Calculated properties

Formula, Space group, Case, Theory, Remark, Result
a-In–Ga–Zn–O with cation ratio In:Ga:Zn = 1:2:1, -, "O atom (bonded to 2 In and 1 Ga; to 1 In, 1 Ga and 1 Zn without the defect; 2.75 Å from the defect) at an O vacancy (charge +2; the missing O was bonded to 1 In and 2 Zn; nearest metals Zn at 2.0 Å, In at 2.0 Å, Zn at 2.1 Å, Ga at 3.5 Å and In at 3.7 Å)", DFT-r2SCAN, such values missed their lab check; a learned potential made the glass; includes a lasting rearrangement of the glass, NQCC C_Q for ¹⁷O 4.57 MHz; quadrupolar asymmetry 0.39
cubic cobalt disilicide, "Fm-3m, cubic", "brittle cleavage along a (111) sheet of Ta solutes occupying Co lattice sites, fluorite-type structure, 2.05 Ta per nm² or 1 per 4 primitive cells of the plane, neutral cell, cut between atomic planes 1.53 Å apart, with Si outermost on both sides", DFT-r2SCAN, -, unrelaxed cleavage energy at full separation 3.331 J/m^2